Calculated properties

Within PBEsol ΔSCF on r2SCAN+rVV10 geometries, a surface Hf atom (bonded to 6 O, and to N of the adsorbate; 1.8 Å below the adsorbate-free surface's top heavy atom) beside intact adsorbed benzotriazole on hydroxylated monoclinic HfO2(-111), with 2.3 terminal OH and 2.3 bridging OH per nm² (coverage 0.76 per nm²) (remark: its lab check passed, but had no case like this; less sure for a transition metal in a compound) is found to have a Hf 4f7/2 core-level shift with respect to the substrate line of 0.10 eV. a 6-atom antimony nucleus on the clean TiN(100) surface (most stable structure that is 3D or stands on the surface) was studied in r2SCAN+rVV10, where its shortest Sb-Sb distance in the cluster equals 2.80 Å, its d_min(N_surf) equals 2.65 Å, its overall charge state of the cluster from Bader charge analysis equals -1.55 e, its total Hirshfeld spin moment of the cluster equals 0.0 μB and its adhesion energy relative to the free cluster frozen in its supported geometry (positive = bound) equals 6.16 eV. Within LAK on r2SCAN geometries, an O atom (bonded to 1 In and 3 Zn at 1.95 to 2.11 Å) in amorphous indium zinc oxide with an atomic In:Zn ratio of 1:3 (quenched structure 4, no defects) (remark: such values missed their lab check; a learned potential made the glass) is found to have a ¹⁷O quadrupolar coupling constant C_Q of -1.73 MHz. A Zn atom (bonded to 4 O; 2.68 Å from the defect) at an O vacancy holding two H (charge +2; as one H on metal and a hydroxyl; the missing O was bonded to 2 In and 2 Zn; nearest metals Zn at 1.8 Å, In at 2.1 Å, In at 2.4 Å, Zn at 3.0 Å and Ga at 3.4 Å) in amorphous In-Ga-Zn oxide (In:Ga:Zn = 1:1:2) was studied in DFT (r2SCAN) (remark: such values missed their lab check; a learned potential made the glass), where its QCC C_Q for Zn-67 equals 20.5 MHz and its asymmetry parameter of the nuclear quadrupole interaction equals 0.63. the gas-phase reaction MoOF4 + cyclo[CH2SiH2CH2SiH2] → MoO(CH2SiH2CH2SiH2F)F3 (second reactant: a molecular model of a carbosilane ring of two Si; surface modeled: a low-k organosilicate) was studied in transition-state theory with Eckart tunneling on PW6B95-D3(BJ)//ωB97X-D3(BJ) (ωB97X-V for some structures) (remark: not checked against measurements), where its log₁₀ of the second-order rate constant (cm³ molecule⁻¹ s⁻¹) in the infinite-pressure limit at 100 °C equals -26.6, its log₁₀ of the second-order rate constant (cm³ molecule⁻¹ s⁻¹) in the infinite-pressure limit at 200 °C equals -24.0, its log₁₀ of the second-order rate constant (cm³ molecule⁻¹ s⁻¹) in the infinite-pressure limit at 300 °C equals -22.3 and its log₁₀ of the second-order rate constant (cm³ molecule⁻¹ s⁻¹) in the infinite-pressure limit at 400 °C equals -21.0. Within ωB97M-V with measured sublimation enthalpies and rev-vdW-DF2's formation energy of the solid, the reaction MoOCl4(g) + 4 SiH3CH3(g) → MoSi2(s) + 2 SiCl2(g) + CO(g) + 15/2 H2(g) + 3 CH3(g) (remark: this method missed its lab check) is found to have a ΔH(298 K) of reaction of 5.19 eV. Within DFT (r2SCAN), the F-for-O substitution in amorphous In-Zn oxide with 1 In to every 2 Zn (O site, pre-defect bonds 1.95/2.03 Å to Zn and 2.12/2.51 Å to In, E_F = E_C, vs. ½F2 and ½O2) (remark: a learned potential made the glass; not checked against measurements; one site in one model) is found to have an energy required to form the defect in charge state +1 of -1.73 eV. The reaction Si-CH3 + HF → Si-F + CH4 of one molecule with one Si-CH3 bond in amorphous Si36N22C28H54 (SiCN:H, [H] = 39 at.%) (lowest value found among bonds of this type) was studied in r2SCAN+rVV10 (remark: this method missed its lab check on reaction energies; the glass is a bond-switching model), where its ΔE_rxn (vs. free molecule + empty glass, by-product removed to the gas phase, negative = favourable) equals -2.21 eV.